Simulation summary

formula & space group & system & functional & remark & substitution energy E$_{sub}$ [eV] \\
\hline
Ba3TiSn2O9 & P-3m1 & Pb substituting for Sn, 1 in 4 & MACE-MPA-0+D3(BJ) (machine-learned potential) & - & 2.74 \\
Sn2Ge2Si3 & P1 & As substituting for Si (site 5 of 6), 1 in 12 & PET-OMat-S (machine-learned potential) & - & 0.06 \\
Ge$_{3}$Hf$_{5}$ & P6$_{3}$/mcm & W-for-Ge substitution ($\mathrm{W_{Ge}}$), 1 in 12 & PET-OMat-S (machine-learned potential) & - & 2.45 \\
MgO$_{4}$Ti$_{2}$ & I4$_{1}$/amd & Pb-for-Ti substitution ($\mathrm{Pb_{Ti}}$), 1 in 8 & r2SCAN & - & 5.38 \\
1T-titanium disulfide & P$\bar{3}$m1 & Se-for-Ti substitution ($\mathrm{Se_{Ti}}$), 1 in 9 & r2SCAN+D3(BJ) & - & 5.61 \\
BaCrS2 & P4/nmm & Y substituting for Ba, 1 in 8 & r2SCAN & - & 0.97 \\
MgPbS$_{3}$Sn & P3m1 & Al-for-Sn substitution ($\mathrm{Al_{Sn}}$) (site 1 of 2), 1 in 8 & LDA & - & -0.46 \\
columbite titanium dioxide & - & Ce-for-Ti substitution ($\mathrm{Ce_{Ti}}$), 1 in 8 & HSE06 & doubtful: it includes the strain energy of another functional's geometry & -0.39 \\
Ba$_{2}$BiPd$_{4}$Sn$_{3}$ & C222 & Pb-for-Sn substitution ($\mathrm{Pb_{Sn}}$) (5-fold site), 1 in 9 & mBEEF & doubtful: it includes the strain energy of another functional's geometry & 0.45 \\
monoclinic wolframite scandium niobate & - & Zn-for-Sc substitution ($\mathrm{Zn_{Sc}}$), 1 in 8 & PBEsol & doubtful & 7.74 \\
MgLaPd4In2 & R-3m & Pb substituting for Mg, 1 in 4 & PET-MAD-S 1.6 (machine-learned potential) & - & 1.64 \\
Ba3Hf2InO9 & P-3m1 & Ca substituting for Ba (site 1 of 2), 1 in 6 & r2SCAN+D3(BJ)-ATM & - & 0.75 \\
2H-gold & - & substitutional Cu dopant ($\mathrm{Cu_{Au}}$), 1 in 36 & OFR2 & doubtful: it includes the strain energy of another functional's geometry & 0.01 \\
pyrite-type palladium pernitride & - & Cu-for-Pd substitution ($\mathrm{Cu_{Pd}}$), 1 in 16 & r2SCAN+D3(BJ)+SOC & doubtful & 0.31 \\
AuLa$_{2}$Pd$_{4}$Sb$_{3}$ & C222 & Pt-for-Pd substitution ($\mathrm{Pt_{Pd}}$) (site 2 of 3), 1 in 12 & PBEsol & - & 0.12 \\
B$_{2}$Ta$_{3}$ & P4/mbm & Nb-for-Ta substitution ($\mathrm{Nb_{Ta}}$) (12-fold site), 1 in 24 & vdW-DF3-opt1 & doubtful: it includes the strain energy of another functional's geometry & 0.04 \\
orthorhombic CaGe$_{2}$O$_{5}$ & - & Au-for-Ge substitution ($\mathrm{Au_{Ge}}$) (6-fold site), 1 in 8 & SevenNet-l3i5 (machine-learned potential) & doubtful & 5.70 \\
Ba$_{3}$O$_{9}$ScSn$_{2}$ & P$\bar{3}$m1 & Ge-for-Sn substitution ($\mathrm{Ge_{Sn}}$), 1 in 6 & r2SCAN+D3(BJ)-ATM & doubtful: it includes the strain energy of another functional's geometry & 0.35 \\
Al$_{3}$Ru$_{2}$ & I4/mmm & W-for-Ru substitution ($\mathrm{W_{Ru}}$), 1 in 10 & LDA & doubtful: it includes the strain energy of another functional's geometry & 2.25 \\
Pt$_{7}$Sc$_{3}$Si$_{4}$ & P$\bar{1}$ & Hf-for-Sc substitution ($\mathrm{Hf_{Sc}}$) (16-fold site), 1 in 6 & PBEsol & - & 0.84 \\
ordered Sn$_{0.5}$Ge$_{0.5}$SSe & P2$_{1}$/m & Si-for-Sn substitution ($\mathrm{Si_{Sn}}$), 1 in 4 & vdW-DF2 & doubtful: it includes the strain energy of another functional's geometry & 0.16 \\
AlC$_{2}$Ta$_{2}$Zr & P6$_{3}$/mmc & Nb-for-Zr substitution ($\mathrm{Nb_{Zr}}$), 1 in 8 & HSE06 & doubtful: it includes the strain energy of another functional's geometry & 0.61 \\
Y3Sc5N8 & Cm & As substituting for N (site 4 of 8), 1 in 16 & LDA & doubtful: it includes the strain energy of another functional's geometry & 4.91 \\
MoN$_{2}$Na$_{4}$O$_{2}$ & P$\bar{1}$ & Cl-for-O substitution ($\mathrm{Cl_{O}}$) (4-fold site), 1 in 8 & PBEsol & - & 2.67 \\